DFT results

formula & symmetry & system & theory & remark & result \\
\hline
B1 ScS & - & - & DFT-PBEsol & - & DOS within ~0.2 eV of E$_{F}$ 0.506 states/eV per atom; Fermi velocity averaged over the Fermi surface 7.541 10⁵ m/s \\
Cs$_{2}$PoI$_{6}$ & I4/m & - & DFT-r2SCAN & - & conduction-band effective mass 0.33 m0 \\
Ta$_{3}$P$_{5}$ & Cmcm & under biaxial strain of +3% in the (010) plane, other dimensions fixed & DFT-PBEsol & doubtful: this method may have relaxed the cell to another structure than the given one; without LO-TO splitting & highest optical phonon frequency at Γ 431 cm^-1 \\
Al$_{2}$Ga$_{2}$GeAs$_{2}$Se & C2 & - & DFT-PBEsol & - & E$_{f}$ -0.33 eV/atom \\
Zn2HgSe3 & I212121 & - & DFT (LDA) & - & E$_{f}$ -0.39 eV/atom \\
Nb$_{2}$CSb MAX phase & - & - & AM05 & - & average volume per atom 15.4 Å³/atom \\
ordered Na$_{1.5}$Li$_{0.5}$ZnGeSe$_{4}$ & P1 & - & DFT-r2SCAN & - & average volume per atom 26.4 Å³/atom \\
PbBi2TiO6 & R3 & - & MACE-MPA-0 (machine-learned potential) & without LO-TO splitting & highest optical phonon frequency at Γ 569 cm^-1 \\
ZnRuAs & P4/nmm & - & HSEsol & - & K$_{0}$ 158 GPa \\
ordered Mg$_{0.25}$Hg$_{0.75}$S & C2/m & - & DFT-r2SCAN & - & E$_{f}$ -0.49 eV/atom \\
CdHgZnTe3 & Pmm2 & - & DFT-HSE06 & - & calculated minimum direct energy gap 1.073 eV \\
SrPd$_{2}$SiAs & I4mm & - & HSE12 & - & stiffness matrix element C33 166.3 GPa; stiffness matrix element C44 56.40 GPa; polycrystalline Poisson's ratio ν (Hill average) 0.295; longitudinal sound velocity v$_{l}$ (polycrystalline) 4.846 km/s; polycrystalline shear wave velocity 2.615 km/s; elastic Debye temperature θ$_{D}$ 326.5 K \\